crystal, symmetry, functional, result
Ni2Fe3NbP6O24, R3, r²SCAN+U, gap slope with pressure 25.5 meV/GPa; calculated gap slope with log volume -3.54 eV; calculated least direct gap slope with log volume -3.54 eV; log moment slope with log volume 0.02; hydrostatic bulk modulus 139 GPa
LiZnAsO4·H2O, Pna21, r2SCAN, gap slope with pressure 39.0 meV/GPa; calculated gap slope with log volume -1.38 eV; calculated least direct gap slope with log volume -1.90 eV; hydrostatic bulk modulus 35.3 GPa
IrHfYO6, P-31c, r2SCAN, gap slope with pressure -5.8 meV/GPa; calculated gap slope with log volume 0.91 eV; calculated least direct gap slope with log volume 0.93 eV; log moment slope with log volume 0.25; hydrostatic bulk modulus 155 GPa
Gd2Ba2O5, P4mm, r2SCAN, gap slope with pressure -36.4 meV/GPa; calculated gap slope with log volume 2.39 eV; calculated least direct gap slope with log volume 2.39 eV; log moment slope with log volume 0.02; hydrostatic bulk modulus 65.7 GPa